Calculated properties

compound	space group	system	theory	distance between the Ni-Al neighbours that the load stretches most (at 10% biaxial strain) [Å]	distance between the Ni-Al neighbours that the load stretches most (at 12% biaxial strain) [Å]	distance between the Ni-Al neighbours that the load stretches most (at 13% biaxial strain) [Å]	distance between the Ni-Al neighbours that the load stretches most (at 14% biaxial strain) [Å]
NiAl	Pm-3m	in biaxial tension in (110), equal strains in the plane, free along its normal	DFT-r2SCAN	2.725	2.774	2.799	2.824